First-principles data

1. CePt4P2 (Pnma, no. 62): r2SCAN electronic density of states at the Fermi level N(EF) 0.48 per eV per atom
2. Ba2InZrTe5 (Cmc2_1, no. 36): r²SCAN+rVV10 electronic density of states at the Fermi level N(EF) 0.21 per eV per atom
3. AgAu3Al2 (C2/m, no. 12): r2SCAN electronic density of states at the Fermi level N(EF) 0.27 per eV per atom
4. LiAg5Cl8 (I-4): r2SCAN electronic density of states at the Fermi level N(EF) 0.63 per eV per atom
5. Pd5Pt2Zn (Pbam, no. 55): r2SCAN electronic density of states at the Fermi level N(EF) 1.21 per eV per atom
6. SrNiSn3 (Cmmm, no. 65): r2SCAN electronic density of states at the Fermi level N(EF) 0.37 per eV per atom
7. LuAlB4 (Cmmm): r2SCAN electronic density of states at the Fermi level N(EF) 0.11 per eV per atom
8. MgVFe4 (F-43m, no. 216): r2SCAN electronic density of states at the Fermi level N(EF) 0.32 per eV per atom
9. Y2HfZrAs4 (P2/m): r2SCAN electronic density of states at the Fermi level N(EF) 0.41 per eV per atom
10. YbIr6Si4 (P-6m2, no. 187): r2SCAN electronic density of states at the Fermi level N(EF) 0.67 per eV per atom
11. V4GeC2 (Cmcm): r2SCAN electronic density of states at the Fermi level N(EF) 0.59 per eV per atom
12. ScZrMn17 (P1, no. 1): r2SCAN electronic density of states at the Fermi level N(EF) 0.59 per eV per atom
13. Ca2Pd3Si2 (C2/m, no. 12): r2SCAN electronic density of states at the Fermi level N(EF) 0.26 per eV per atom
14. HfCr2Al5 (I4/mmm, no. 139): r2SCAN electronic density of states at the Fermi level N(EF) 0.41 per eV per atom
15. Cu3NiO6 (Cmmm, no. 65): r²SCAN+U electronic density of states at the Fermi level N(EF) 0.18 per eV per atom
16. Hf3Cu2Au (P4mm): r2SCAN electronic density of states at the Fermi level N(EF) 0.66 per eV per atom